Calculated properties

Q: What does r2SCAN+rVV10 give for HgBe3O4 (Cm)?
A: The crystallographic density D$_{x}$ is 6.34 g/cc, the formation energy with respect to competing phases is 54 meV/atom and the crystal binding energy relative to isolated atoms is 5.30 eV atom⁻¹.

Task: estimate the r²SCAN result for Ni$_{5}$SbSe$_{2}$ (I4/mmm).
Answer: crystallographic density D$_{x}$ 7.52 g/cc, formation energy with respect to competing phases -8 meV/atom, crystal binding energy relative to isolated atoms 4.11 eV atom⁻¹ and density of states at the Fermi energy 0.63 per eV per atom

Q: What does r²SCAN give for niobium dioxyfluoride (NbO$_{2}$F) (Cc)?
A: The crystallographic density D$_{x}$ is 3.47 g/cc and the crystal binding energy relative to isolated atoms is 6.21 eV atom⁻¹.
Measurements on NbO2F (Pm-3m) find a density of 4 g/cm³.

Q: What does r²SCAN give for Sr3Au2O4 (P42/nmc)?
A: The crystallographic density D$_{x}$ is 7.17 g/cc, the formation energy with respect to competing phases is 63 meV/atom and the crystal binding energy relative to isolated atoms is 4.66 eV atom⁻¹.

Task: estimate the r²SCAN result for Ba$_{6}$Bi$_{2}$O$_{11}$ (Cm) (nonmagnetic calculation).
Answer: crystallographic density D$_{x}$ 6.32 g/cc and crystal binding energy relative to isolated atoms 4.78 eV atom⁻¹

Task: estimate the r²SCAN result for MgMoO (P4/nmm).
Answer: crystallographic density D$_{x}$ 6.49 g/cc, formation energy with respect to competing phases 64 meV/atom, crystal binding energy relative to isolated atoms 5.31 eV atom⁻¹ and density of states at the Fermi energy 0.23 per eV per atom

Q: What does r²SCAN give for ScRhCu$_{2}$ (P1) (nonmagnetic calculation)?
A: The crystallographic density D$_{x}$ is 7.93 g/cc, the crystal binding energy relative to isolated atoms is 4.74 eV atom⁻¹ and the density of states at the Fermi energy is 0.316 per eV per atom.

Task: estimate the r2SCAN+rVV10 result for BeSn2N2 (P1).
Answer: crystallographic density D$_{x}$ 5.92 g/cc, formation energy with respect to competing phases 90 meV/atom, crystal binding energy relative to isolated atoms 4.42 eV atom⁻¹ and density of states at the Fermi energy 0.12 per eV per atom

Task: estimate the r2SCAN+rVV10 result for MgZrAs2Se6 (Pmc21).
Answer: crystallographic density D$_{x}$ 4.79 g/cc, formation energy with respect to competing phases 62 meV/atom and crystal binding energy relative to isolated atoms 3.79 eV atom⁻¹

Task: estimate the r²SCAN result for Cu$_{4}$IrO$_{4}$ (Pmmm).
Answer: crystallographic density D$_{x}$ 8.54 g/cc, formation energy with respect to competing phases 50 meV/atom, crystal binding energy relative to isolated atoms 4.42 eV atom⁻¹ and density of states at the Fermi energy 0.16 per eV per atom

Task: estimate the r²SCAN result for Hf$_{2}$SiO$_{6}$ (C2/c).
Answer: crystallographic density D$_{x}$ 8.54 g/cc, formation energy with respect to competing phases 160 meV/atom and crystal binding energy relative to isolated atoms 7.23 eV atom⁻¹

Task: estimate the r²SCAN result for BaLaSn$_{2}$N$_{3}$ (R$\bar{3}$m).
Answer: crystallographic density D$_{x}$ 6.34 g/cc, formation energy with respect to competing phases 293 meV/atom, crystal binding energy relative to isolated atoms 4.29 eV atom⁻¹ and density of states at the Fermi energy 0.16 per eV per atom

Q: What does r²SCAN give for GeBO$_{3}$ (C2)?
A: The crystallographic density D$_{x}$ is 2.81 g/cc and the crystal binding energy relative to isolated atoms is 5.71 eV atom⁻¹.

Task: estimate the r2SCAN+rVV10 result for trichlorosulfonium tetrachloroaluminate (AlSCl$_{7}$) (Pc).
Answer: crystallographic density D$_{x}$ 2.09 g/cc, formation energy with respect to competing phases -35 meV/atom and crystal binding energy relative to isolated atoms 2.81 eV atom⁻¹

Task: estimate the r2SCAN+rVV10 result for La$_{4}$AsO$_{2}$ (C2/m).
Answer: crystallographic density D$_{x}$ 6.14 g/cc, formation energy with respect to competing phases 56 meV/atom, crystal binding energy relative to isolated atoms 5.93 eV atom⁻¹ and density of states at the Fermi energy 0.36 per eV per atom

Task: estimate the r²SCAN result for SrCa$_{2}$In$_{2}$N$_{4}$ (C2/m).
Answer: crystallographic density D$_{x}$ 4.91 g/cc, formation energy with respect to competing phases 76 meV/atom, crystal binding energy relative to isolated atoms 3.97 eV atom⁻¹ and density of states at the Fermi energy 0.13 per eV per atom